formula	system	method	remark	shortest bond from adsorbate O to surface Mo [Å]	C-H bond length within the adsorbate [Å]	C-O bond length within the adsorbate [Å]
CH₃O adsorbed on the Mo(321) surface with 1.8 preadsorbed acetylacetonate ligands per nm²	1.67 nm² cell, acac: acetylacetonate	rev-vdW-DF2	the layer has a lower arrangement that the search missed	2.06	1.10	1.43